First-principles data

With rev-vdW-DF2//r²SCAN+rVV10, we obtain for the reaction O-H* + Mn(EtCp)2 → O-Mn(EtCp)* + EtCpH (first ligand exchange) on α-cristobalite SiO2(101) terminated by 4.9 non-geminal single silanol groups per nm² (1.63 nm² cell) (remark: r2SCAN+rVV10 missed its lab check on barriers; a higher saddle may lie on the way; a spin crossing wasn't calculated; the gas's spin state is unsure) a ΔE‡ measured from the infinitely separated reactants of -0.53 eV.